Calculated properties

Crystal  System  Method  Shortest Ba–O distance around Ba (×3) [angstrom]  Spring constant along the Ba–O axis for each of the 3 nearest O atoms [eV/Å²]  Interatomic distance r(Ba–O) to the 4th closest O atom [angstrom]  k_stretch(Ba–O) for the 4th nearest O [eV/Å²]
zinc(II) oxide (ZnO)  Ba_Zn center, neutral  PBEsol  2.40  6.2  2.46  4.7